DFT results

r2SCAN predicts that a Zn atom (bonded to 5 O; 3.92 Å from the defect) at an O vacancy holding two H (charge 0; as two H on metals; the missing O was bonded to 2 In and 2 Zn; nearest metals Zn at 1.9 Å, In at 2.2 Å, In at 2.5 Å, Zn at 2.7 Å and Zn at 3.6 Å) in amorphous indium zinc oxide with an atomic In:Zn ratio of 1:5 (remark: such values missed their lab check; a learned potential made the glass) has a zinc-67 quadrupolar coupling C_Q of 7.4 MHz and an asymmetry parameter of the nuclear quadrupole interaction of 0.53.

HSE06 on r²SCAN geometries gives a Zn atom (bonded to 4 O; 3.49 Å from the defect) at an O vacancy holding one H (charge +1; as H on metal; the missing O was bonded to 2 Ga and 1 Zn; nearest metals Ga at 1.6 Å, Ga at 2.0 Å, Zn at 2.5 Å, Zn at 3.1 Å and Zn at 3.3 Å) in amorphous Ga-Zn oxide (Ga:Zn = 1:1) (remark: such values missed their lab check; a learned potential made the glass; the sign means little, as η is near 1) a zinc-67 quadrupolar coupling C_Q of -19.1 MHz.

r²SCAN with semicore states predicts that a Zn atom (bonded to 4 O at 1.99 to 2.04 Å) (the lower in coupling of 2 such) in amorphous indium zinc oxide with an atomic In:Zn ratio of 1:2 (defect-free, melt-quenched sample 5) (remark: such values missed their lab check; a learned potential made the glass; the sign means little, as η is near 1) has a zinc-67 quadrupolar coupling C_Q of -17.9 MHz.

LAK on r²SCAN geometries predicts that a Zn atom (bonded to 4 O; 3.45 Å from the defect) at an O vacancy holding one H (charge -1; as H on metal; the missing O was bonded to 1 Ga and 3 Zn; nearest metals Ga at 1.8 Å, Zn at 2.0 Å, Zn at 2.0 Å, Zn at 2.6 Å and In at 3.3 Å) in amorphous In-Ga-Zn oxide (In:Ga:Zn = 1:3:6) (remark: such values missed their lab check; a learned potential made the glass; it may ionize in a larger cell; metals trap two of the electrons, and in HSE06 such forms are almost never as stable as charge +1) has a zinc-67 quadrupolar coupling C_Q of 23.3 MHz.